DD-PBE0 on HSE06 geometries run on bixbyite In₂O₃, osmium-for-indium substitution, charge +3, spin 1, on the In site with 6 O at a mean 2.19 Å, about C2 symmetry, nucleus: In with 6 O at 2.10 to 2.38 Å, 3.92 Å from the atom with the most spin, mean of 2 alike (remark: the isotropic part lacks core polarization) finished: indium-115 isotropic HFC constant = 6.10 MHz, ¹¹⁵In dipolar hyperfine coupling T (A∥ = A_iso + 2T) = 0.42 MHz
r2SCAN on HSE06 geometries run on InP, antisite phosphorus on the indium sublattice complexed with antisite phosphorus on the indium sublattice, charge -1, spin 1/2, about C1 symmetry, nucleus: In with 4 P at 2.54 to 2.66 Å, 4.39 Å from the atom with the most spin (remark: this charge is never the stable one; the isotropic part lacks core polarization; in a test radical the isotropic part was over 25% off the all-electron value) finished: indium-115 isotropic HFC constant = 306 MHz, ¹¹⁵In dipolar hyperfine coupling T (A∥ = A_iso + 2T) = 7.76 MHz